Calculated properties

tetragonal Mn8Ge (space group I4/mmm, #139) by DFT-PBEsol => average volume per atom 11 Å^3/atom